Computed values

With r2SCAN, we obtain for AuTi$_{2}$S$_{4}$ (Fd-3m, cubic) a C$_{abs}$/V of a small sphere in water (400–700 nm) of 17 μm²/μm³ and a C$_{abs}$/V of a small sphere in water (700–1350 nm) of 6.5 μm²/μm³.

Calculations on Ca8GaGe2 (C2/m) with r2SCAN yield a shear modulus of 16.7 GPa, a Young's modulus of 41.9 GPa, a negative ratio of transverse to axial strain of 0.25, a calculated density of 2.64 g/cc, an inverse volume compressibility of 27.3 GPa and a universal anisotropy of 1.2.

With r²SCAN+rVV10, we obtain for the 151Eu Mössbauer spectrum of Eu(SH)Br (P63mc) a Eu Mössbauer isomer shift with respect to EuF$_{3}$ of -12.9 mm/s, a Eu Mössbauer quadrupole coupling constant e²qQ of 12.59 mm/s, a V$_{zz}$ at the Eu nucleus of 10.0 ×10²¹ V/m² and an EFG asymmetry (Eu) of 0.00.

With r2SCAN, we obtain for CsRbTiF6 (P312) a calculated direct band gap of 5.58 eV.

With r2SCAN, we obtain for Co$_{2}$Ni$_{2}$Ga (R-3m, rhombohedral) a V$_{zz}$ at the Co nucleus of -0.56 ×10²¹ V/m², an EFG asymmetry (Co) of 0.00, a Co NQCC (absolute value) of 5.64 MHz, a highest ν$_{NQR}$(Co) of 1.21 MHz, a V$_{zz}$ at the Ni nucleus of -2.33 ×10²¹ V/m² and an EFG asymmetry (Ni) of 0.00.

Calculations on Y3Mg3Cu2Ga (P-62m) with r2SCAN yield a perceptual lightness L* of 83, a CIELAB red-green coordinate a* of -2, a CIE 1976 b* coordinate of 2 and a colour coordinate C* (CIELAB) of 2.

With r2SCAN, we obtain for NbNiB (Cmcm, orthorhombic) an average Bader charge of Nb of 1.37 e, an average Bader charge of Ni of -0.44 e and an average Bader charge of B of -0.93 e.

Calculations on Co$_{2}$RhPt (I4/mmm, tetragonal) with r²SCAN+SOC yield a MAE density of -1.18 MJ/m³, a magnetic anisotropy energy (MAE) of -0.19 meV per magnetic atom and a spin magnetization of 1.26 T.